* cubic CaF₂ (calcium difluoride) (space group Fm3̄m, #225): PBE unit-cell parameter a 5.516 Å, D_calc 3.090 g/cm³, average nearest-neighbor distance 2.388 Å; vs expt.: a = 5.46 Å (cubic), density = 3.2 g/cm³ (fluorite, colorless)
* monoclinic TaZr₃Te₈ (space group P2/m, #10): r²SCAN+D3(BJ) V/N 30 Å³/atom
* monoclinic Cd₅PbS₂Se₄ (space group Cm, #8), under uniaxial strain of +1.5% in the [010] direction, other dimensions fixed: r2SCAN average electron effective mass 0.22 m₀
* monoclinic AlGa₅N₆ (space group Cm, #8): PET-OMAD-S (machine-learned potential) V/N 11 Å³/atom
* hexagonal Hg₆PAs (space group P6̄m2, #187), P = 2 GPa: PBE+D3(BJ) unit-cell parameter a 5.952 Å, c 5.597 Å, D_calc 12.66 g/cm³, average nearest-neighbor distance 2.956 Å, smallest first-neighbour distance of arsenic 2.976 Å, maximum first-shell As–neighbour separation r_max 3.278 Å
* monoclinic SnSi₃O₈ (space group C2/m, #12), ε_biax = +0.5% in the (100) plane: r2SCAN calculated minimum direct energy gap 4.187 eV
* La2FeAlO6 (space group P4/mmm), at 4 GPa: PBE D(E) averaged from about 0.2 eV below to about 0.2 eV above EF 0.252 states/eV per atom, near-EF spin polarization -57.63 %
* rhombohedral NaYF₄ (sodium yttrium tetrafluoride) (space group R3̄m, #166), under uniaxial strain of +1.5% in the [0001] direction: PET-MAD-S 1.6 (machine-learned potential) V/N 14 Å³/atom